Simulation summary

formula  space group  theory  magnetocrystalline anisotropy K [MJ/m³]  magnetic anisotropy ΔE [meV per magnetic atom]
NiBaSe2  No. 129  r2SCAN + SOC  0.12  0.076
CrTlBr4  No. 15  r2SCAN + SOC  0.10  0.12